{"compound": "BiGa3N4", "space_group": "Pm", "method": "PET-MAD-S 1.6 (machine-learned potential)", "shear modulus (Hill average) [GPa]": 32.12, "Young's modulus (Hill average) [GPa]": 89.72, "Poisson's ratio (Hill average)": 0.397, "longitudinal speed of sound in a polycrystal [km/s]": 5.029, "transverse speed of sound in a polycrystal [km/s]": 2.082, "elastic Debye temperature [K]": 296.1}